rev-vdW-DF2 gives the band of the skeletal bend at N bonded to two C and Hf (mixed with the skeletal bend at Hf bonded to three N and Si; torsion of CH3 bonded to N; 2 modes per cell) at the reacting site after the step Si-H* + Hf(NMe2)4 → Si-Hf(NMe2)3* + HNMe2 on H/4H-SiC(0001) (1 ML, Si on-top sites) (cell covering 1.0 square nanometres) (remark: not checked against measurements; the product may have lower forms; less sure, as it couples to atoms that were held) an infrared intensity I⊥ (per cell, field perpendicular to the surface plane) of 0.0 km/mol.

rev-vdW-DF2 predicts that a lone B adatom on an octahedrally coordinated (1T) HfS2 monolayer (remark: the same calculation in r2SCAN+rVV10 missed its lab check on barriers) has a lowest hopping diffusion barrier of 0.604 eV.

PBEsol on r²SCAN geometries predicts that one impact of a neutral 25 eV Ar atom on isolated h-BN monolayer (incident along the normal, aimed at a point 0.1 Å from the middle of the widest gap between the top atoms, on a line that passes 1.35 Å from N at the top and 1.38 Å from B at the top, slab at 0 K, at the moment of the greatest force on the projectile) (remark: not checked against measurements; one trajectory, not a mean) has an E_pot relative to the resting slab plus the isolated projectile of 12.08 eV.

RPBE on r²SCAN geometries predicts that indium diffusing by the vacancy mechanism in tungsten carbide (space group P-6m2) (occupying the C lattice site, associated with a missing C atom) (remark: the same calculation in r2SCAN missed its lab check; an upper bound) has an activation energy of diffusion at a fixed vacancy concentration of 2.58 eV.

HSE06+rVV10 on r²SCAN+rVV10 geometries predicts that one In atom on free-standing monolayer h-BN with a single B vacancy, at 4% biaxial tension (remark: the same calculation in r2SCAN+rVV10 missed its lab check) has a binding energy at the most stable site, relative to the free atom (positive = bound) of 6.87 eV, an energy of the transition state for crossing the sheet, with the free atom as zero of -6.70 eV, an energy of the lowest-energy site referenced to the adatom on the pristine sheet of -6.54 eV and an energy relative to an adatom on the pristine sheet at the transition state for passing through of -6.37 eV.

PBE0-D3(BJ)/SMD//B3LYP-D4 predicts that the aqueous SiF3-NHSi(CH3)3 + HF2⁻ reaction (Si–N cleavage, SiCN cluster model) (3 extra explicit H2O, [etchant] = 1 M, associative pathway) (remark: this method missed its lab check; ωB97M-V's Si-N barriers are far below those from measured etch rates) has a Gibbs free energy barrier at 25 °C (largest rise from the reactants or any preceding minimum) of 34.7 kJ mol⁻¹ and a log10(k_Eyring/s⁻¹) per bond at 25 °C with 1 mol/L etchant of 6.7.

PBEsol ΔSCF on r²SCAN+rVV10 geometries gives a C atom (in C8H25HfN4; bonded to 3 H and N; C-N 1.44 Å; one of 6 alike) of reacted Hf(NMe2)4 (turned into C8H25HfN4 (with H from the slab, on O)) on OH/NH-terminated β-Si3N4(0001) with 6.0 OH nm⁻² and 6.0 NH nm⁻² (adsorbate coverage of 0.67 per nm²) (remark: not checked against measurements; the surface is metastable, as it has a lower form; other products may be lower) a core-level C 1s binding-energy shift relative to C bonded to 3 H and N in gaseous Hf(NMe2)4, a mean over 8 such atoms of -0.24 eV.

PBEsol ΔSCF on r²SCAN+rVV10 geometries predicts that a C atom (in C9H24N3Zr; bonded to 2 H, N, C and Zr) of reacted Zr(NEtMe)4 (split into C9H24N3Zr (on Mo and O) and C3H8N (on Mo)) on (110) surface of molybdenum with a 2×1 superstructure of oxygen in threefold hollows at half-monolayer coverage (adsorbate coverage of 0.55 per nm²) (remark: its lab check passed, but had no case like this; other products may be lower) has a C 1s binding energy (referenced to the Fermi level, calibrated to one measured line) of 285.93 eV.

RPBE on rescaled rev-vdW-DF2 geometries gives atomic N adsorbed as a layer on the Al- and Rh-terminated (110) face of RhAl (5.3 N/nm²) (remark: the same calculation in rev-vdW-DF2 missed its lab check on pure metals; metastable, as a structure with two adatoms bonded lies lower) an average binding energy per N with μ_N = E(NH3, g) − (3/2) E(H2, g), negative if exothermic of 1.48 eV.

HISS gives the Ga_Al–V_N complex in aluminum nitride (total magnetic moment 0 μB for q = +3 and 1 μB for q = +2) (remark: such values missed their lab check) an E(q = +3, Req of q = +2) − E(q = +3, Req of q = +3) of 1.18 eV, a Huang–Rhys factor in charge state +3, starting from the geometry of charge state +2 of 34, an effective vibrational quantum ħΩ at charge +3 along the generalized coordinate Q between charge states +3 and +2 of 31 meV, an E(q = +2, Req of q = +3) − E(q = +2, Req of q = +2) of 1.26 eV, a Huang–Rhys factor in charge state +2, starting from the geometry of charge state +3 of 33 and an effective vibrational quantum ħΩ at charge +2 along the generalized coordinate Q between charge states +3 and +2 of 34 meV.

r²SCAN+rVV10 predicts that the etch step (*O)SiF3 + PF3(g) → *OPF2 + SiF4(g) (PF3 breaking the last Si-O back bond; once the site has reacted with 1 HF) on (0001) face of alpha-quartz SiO2 bearing 9.7 geminal silanols per square nanometer (computational cell spanning 1.44 nm² in the surface plane) has a Δμ per cell along the outward normal (final minus initial surface, any gaseous product removed) of 0.34 e Å.

RPBE on rescaled r²SCAN geometries predicts that an unsupported (100) film with a thickness of 1.12 nm, made of palladium monosilicide (space group Pnma) (16 atomic planes, both surfaces ending in Si 0.97 Å above the adjacent Pd plane as cut) (remark: not checked against measurements) has an energy ΔE above the bulk crystalline phase (T = 0 K) of 0.220 eV per atom and an excess energy per unit nominal surface area at 0 K of 1.30 J/m².

r2SCAN predicts that an O atom (bonded to 3 Ga; 3.12 Å from the defect) at an O vacancy (charge +2; the missing O was bonded to 3 Ga; nearest metals Ga at 1.5 Å, Ga at 2.0 Å, Ga at 2.8 Å, Ga at 3.0 Å and Ga at 3.4 Å) in amorphous oxide of Ga and Zn in the atomic ratio 5:1 (remark: not checked against measurements; a learned potential made the glass; without the cell's charged background, about 0.2 eV higher per unit of positive charge; with the core hole its sign may differ) has an initial-state O 1s core-level binding energy shift relative to the O average in the defect-free film of -0.43 eV and a defect-induced initial-state shift in the O 1s binding energy of the same atom of -0.41 eV.

HSE06 predicts that the point defect Ru_Sn in rutile tin dioxide (space group P42/mnm) (charge +1, spin 3/2, about D2h symmetry, nucleus: Ru with 6 O at 1.95 to 1.98 Å, part of the defect and with the most spin) (remark: transition-metal guests' couplings missed their lab check; the orbital term is left out, and may be large) has an isotropic HFCC of ¹⁰¹Ru of 66.9 MHz and an axial component b of the ¹⁰¹Ru hyperfine tensor (A∥ = A_iso + 2b) of -1.48 MHz.

optB88-vdW//rev-vdW-DF2 predicts that the formation of CCHCHCC* and adsorbed atomic carbon from CCHCHC(C)C* on iridium (211) precovered with O at an areal density of 3.7 at./nm² (1.09 nm² of surface per periodic cell) (remark: not checked against measurements) has an energy change of the surface reaction, each species adsorbed on its own of 0.01 eV.

rev-vdW-DF2 predicts that CH2C* dissociation to CHC* and H* on Mo/Si-terminated t-MoSi2(110) (remark: a much lower path may exist) has a r(C···H) of the scissile bond in the transition structure of 1.64 Å, a magnitude of the TS imaginary frequency with the slab atoms held fixed of 899 cm⁻¹, a net Bader charge of the adsorbate at the transition state of -1.66 e and a ZPE correction to the forward barrier of -0.18 eV.

r²SCAN+rVV10 gives the reaction O-H* + ZrI4 → O-ZrI3* + HI (first ligand exchange) on hydroxylated monoclinic-phase HfO2(-111) at 2.3 terminal plus 2.3 bridging OH per nm² (calculated in a cell of 1.31 square nanometers) (remark: not checked against measurements; other bonds change too) a net energy change from isolated reactants to isolated products of -1.78 eV, an energy of the adsorbed products relative to the separated reactants, prior to desorption of -2.48 eV and an energy cost of releasing the product molecule from the surface into the gas phase of 0.71 eV.

PBEsol ΔSCF on r²SCAN+rVV10 geometries predicts that a surface Ta atom (bonded to 10 Ta, and to Cl of the adsorbate; level with the adsorbate-free surface's top heavy atom; one of 5 alike) beside the adsorbed product of the step WCl5 → WCl4* + Cl* on bare Ta(110) (coverage 0.81 per nm²) (remark: its lab check passed, but had no case like this; the product may have lower forms) has a Ta 4f7/2 binding energy (referenced to the Fermi level, calibrated to one measured line) of 21.97 eV and a Ta 4f7/2 BE shift from the substrate signal of 0.41 eV.

ωB97M-V/SMD//B3LYP-D4 gives the aqueous cleavage of the Si-Si bond of SiF3-SiH2CH3 (a cluster model of carbon-doped silicon) by water (pure water, 3 explicit water molecules added, via the associative pathway) (remark: this method missed its lab check; a lower path may exist) a gas-phase electronic term ΔE‡_gas of the Gibbs energy of activation at 25 °C of 133.6 kJ mol⁻¹, a continuum solvation component of the Gibbs free energy barrier at 25 °C of -45.1 kJ mol⁻¹, a zero-point vibrational energy (ZPVE) contribution to the Gibbs energy of activation at 25 °C of -6.8 kJ mol⁻¹, a thermal enthalpy part of the Gibbs energy barrier at 25 °C of -1.6 kJ mol⁻¹ and an activation entropy term −TΔS‡ at 25 °C of 48.1 kJ mol⁻¹.

r²SCAN ΔSCF on r²SCAN+rVV10 geometries predicts that a Hf atom (bonded to 4 I, and to 3 N of the surface) of intact adsorbed HfI4 on TiN(111) with a complete NH monolayer at the would-be N positions (adsorbate coverage of 1.08 per nm²) (remark: its lab check passed, but had no case like this; an idealized termination; its calibration, in a metal, may not carry over; less sure for a transition metal in a compound) has a Hf 4f7/2 binding energy (referenced to the Fermi level, calibrated to one measured line) of 16.57 eV.

r²SCAN on r²SCAN+rVV10 geometries predicts that the reaction Si-O + NH3 → Si-NH2 + H-O of one molecule with one Si-O bond in a-Zn2SiO4 (single typical site, bond length 1.64 Å, target Si coordination: 4 O, leaving O coordination: 1 Si and 2 Zn, angles to the bond at O: 121°, 125°) (remark: the same calculation in r2SCAN+rVV10 missed its lab check on reaction energies; a learned potential made the glass; other bonds change too; the search is unsure in glasses with a metal) has a net reaction energy E_rxn (reference: molecule in vacuum and empty glass matrix, negative values favorable) of 1.51 eV.

r2SCAN predicts that the Si_In–Zn_Ga complex in CuAu-I ordered In0.5Ga0.5As (space group P-4m2) (ordered phase of the alloy, minimum-energy defect configuration at each q) (remark: not checked against measurements) has a relaxation volume ΔV_rel of the 0 charge state of -16.1 Å³, a slope of the defect formation energy versus biaxial strain in the (001) plane (tensile positive) for charge state 0 of 44 meV/% and a dE_f/dε for uniaxial stress along tetragonal [100], tension positive, charge state 0 of 22 meV/%.

PBEsol ΔSCF on r²SCAN+rVV10 geometries gives a Cl atom (bonded to 3 Co of the surface; one of 3 alike) of the adsorbed product of the step MoCl3* → MoCl2* + Cl* (earlier: MoCl5 dissociates at its bond to Cl, then the fragment gives Cl to the face) on clean Co(0001) (adsorbate coverage of 1.19 per nm²) (remark: not checked against measurements; the product may have lower forms) a ΔBE(Cl 2p3/2) vs. Cl bonded to H in HCl(g) (adsorbate-free surface work function Φ added) of -3.65 eV.

LC-ωPBE-D3(BJ)/SMD//B3LYP-D4 gives the aqueous cleavage of the Mo-N bond of MoO2(OH)-NHMoO2OH (a cluster model of the oxidised surface of a nitride of Mo) by H3PO4 (3 further explicit waters, etchant at 1 mol/L, a path on which the metal first binds the new group) (remark: this method missed its lab check; in ωB97M-V/SMD it lies below a neighboring minimum, so is no barrier from that side; includes the metal's uptake of water; the metal may hold too few waters; forms with a further bridge, which can be much lower, were left out) a G_rel of the 2nd TS (H transfer, 25 °C, reference: reactants at infinite separation) of -27.6 kJ mol⁻¹.

rev-vdW-DF2//r²SCAN+rVV10 gives the removal of one surface atom as Ta(g) on initially bare cubic TaN(100), after replacing 5.2 N per nm² by 2 O each (0.77 nm² cell) (remark: not checked against measurements; a rebuilt layer, which a real surface needn't reach; an upper bound; r2SCAN+rVV10's magnetism here may be an artefact; the slab may be too thin; the starting surface has a lower form) an energy required for removal at the least strongly held site found, any ligands being taken from the surface of 11.98 eV.

HSE06 gives the Sc_Mg–Sc_Mg complex in magnesium oxide (ground-state configuration in each charge state) (remark: not checked against measurements) a relaxation volume ΔV_rel of the 0 charge state of 10.8 Å³.

LDA gives non-polar orthorhombic (Pbcn) HfO2 with S on 3.12% of the anion sites (stress-free, Hf32O62S2 cell) (remark: not checked against measurements) a smallest pseudocubic lattice constant of 4.932 Å, a bpc (apc ≤ bpc ≤ cpc) of 5.165 Å and a longest pseudocubic axis of 5.637 Å.

DD-r²SCAN predicts that the Zr_Sc–V_O complex in bixbyite scandia (ground-state configuration in each charge state) (remark: the supercell may bias an open shell's anisotropy; not checked against measurements) has a biaxial strain coefficient of the defect formation energy ((001) plane, tensile positive), lowest value over all orientations, charge state 0 of -41 meV/%, an upper bound over defect orientations of the formation energy change per unit tensile biaxial strain in the (001) plane, defect charge 0 of -3 meV/%, a lowest slope of formation energy vs. tensile strain among defect orientations, uniaxial stress along [110], charge 0 of -28 meV/% and a rate of change of the formation energy with uniaxial-stress tensile strain along [110], q = 0, highest value over orientations of 10 meV/%.

r²SCAN+rVV10 gives a short-circuited metal/insulator/metal stack of monoclinic P21/c ZrO2(001) with N-terminated TiN(111) contacts on both sides (8 cation planes thick, clamped to the polar phase's lattice, twofold axis a along the polar phase's long axis, rock-salt TiN strained to fit the film, abrupt single-domain model, at the narrower of its two interfaces) (remark: not checked against measurements; the film didn't stay uniform, so its phase and any polarization are only the starting ones; an electrode reconstructed; the film reconstructed here) a N_contacts/A for Zr(film)–Ti(electrode) of 21.3 per nm², a shortest distance from a film zirconium atom to an electrode titanium atom of 3.05 Å and an average length of interfacial contacts between Zr atoms of the film and Ti atoms of the electrode of 3.44 Å.

HSE06 gives the point defect S_Si in zinc-blende Si0.5Ge0.5 (space group F-43m) (an ordered alloy, charge +1, spin 1/2, about Td symmetry, nucleus: Ge with 4 Si at 2.40 Å, 6.69 Å from the atom with the most spin, mean of 12 alike) (remark: the isotropic part lacks core polarization) a ⁷³Ge A-tensor principal component with the smallest absolute value of -2.82 MHz, a ⁷³Ge principal hyperfine coupling constant of intermediate magnitude of -2.83 MHz and a principal component of A(⁷³Ge) with the largest absolute value of -2.85 MHz.

r2SCAN gives an O atom (bonded to 2 In and 1 Ga; 2.77 Å from the defect) at an O vacancy holding one H (charge -1; as H on metal; the missing O was bonded to 2 In and 1 Ga; nearest metals In at 1.6 Å, In at 2.1 Å, Ga at 2.4 Å, Zn at 3.6 Å and In at 3.9 Å) in amorphous mixed oxide of indium, gallium and zinc in the atomic proportions 10:1:1 (remark: not checked against measurements; a learned potential made the glass; it may ionize in a larger cell; metals trap two of the electrons, and in HSE06 such forms are almost never as stable as charge +1; without the cell's charged background, about 0.2 eV higher per unit of positive charge; with the core hole its sign may differ) an initial-state O 1s core-level binding energy shift relative to the O average in the defect-free film of -0.06 eV and a defect-induced initial-state shift in the O 1s binding energy of the same atom of -0.04 eV.

DD-r²SCAN gives the In_Ge–V_Ge complex in germanium (total magnetic moment 1 μB for q = -2 and 0 μB for q = -3) (remark: it has rearranged away from the named sites; depends on the cell's size; such values missed their lab check) a spectral width of the emission at T = 0 K (e⁻ capture, initial q = -2) of 0.05 eV and a photoluminescence linewidth at 0 K for recombination of a valence-band hole with the defect in charge state -3 of 0.04 eV.